PBEsol ΔSCF on r²SCAN+rVV10 geometries gives an F atom (in C4F5; bonded to C; F-C 1.33 Å; one of 4 alike) of reacted hexafluorobutadiene (split into C4F5 (on O) and F (on Hf)) on aminated monoclinic HfO₂(001) with 3.8 × 10¹⁴ cm⁻² bridging NH₂ and 3.8 × 10¹⁴ cm⁻² bridging OH (coverage 0.95 per nm²) (remark: not checked against measurements; the surface is metastable, as it has a lower form; other products may be lower) a core-level F 1s binding-energy shift (relative to F bonded to C in gaseous C4F6, F-C 1.31 Å) of -2.38 eV.
PBEsol ΔSCF on r²SCAN+rVV10 geometries predicts that an F atom (in F2S, which has no bond to the surface; bonded to S; one of 2 alike) of reacted SF4 (split into F2S (with no bond to the surface) and 2 × F (on Si)) on Si(100)-(2×1), with one OH and one H on each dimer, and every OH on the same side of the row (coverage 0.85 per nm²) (remark: not checked against measurements; the surface is metastable, as it has a lower form; other products may be lower; less sure, as electrons probably drifted into a level that the hole pulls down; a charge-transfer final state, so the main line may lie higher) has a core-level F 1s binding-energy shift (relative to F bonded to S in gaseous SF4, a mean over 4 such atoms) of -2.56 eV.
PBEsol ΔSCF on r²SCAN+rVV10 geometries gives an F atom (bonded to Si of the surface; F-surface Si 1.65 Å) of reacted ClF3 (split into Cl (on Si) and 3 × F (on Si)) on H-terminated Si₀.₅Ge₀.₅(100)-(2×1) (one H per dimer atom) (coverage 0.82 per nm²) (remark: not checked against measurements; one random arrangement of the alloy; other products may be lower) a core-level F 1s binding-energy shift (relative to F bonded to Cl in gaseous ClF3, a mean over 3 such atoms) of -2.96 eV.
PBEsol ΔSCF on r²SCAN+rVV10 geometries predicts that an F atom (in ClF, which has no bond to the surface; bonded to Cl) of reacted ClF3 (split into ClF2 (on La) and F (on La)) on (0001)-oriented hexagonal La₂O₃ with a hydroxylated surface carrying 10.0 OH sites per nm² (coverage 0.83 per nm²) (remark: not checked against measurements; one of several forms of this termination; the surface is metastable, as it has a lower form; other products may be lower; a little less sure, as it converged slowly) has a core-level F 1s binding-energy shift (relative to F bonded to Cl in gaseous ClF3, a mean over 3 such atoms) of -4.42 eV.